DFT results

Task: estimate the PBEsol ΔSCF on r2SCAN+rVV10 geometries result for a C atom (in C2H8NSi; bonded to 3 H and N; one of 2 alike) of the adsorbed product of the step O-SiH(NMe2)2* → O-SiH2(NMe2)* + MeN=CH2 (earlier: SiH(NMe2)3 binds at O-H and loses NMe2 as HNMe2) on (101) face of alpha-cristobalite SiO₂ carrying 4.9 hydroxyls per square nanometre as single silanols (adsorption density 0.61 nm⁻²) (remark: not checked against measurements; the product may have lower forms).
Answer: shift in carbon 1s binding energy from that of carbon bonded to 3 H and N in tris(dimethylamino)silane vapour 0.26 eV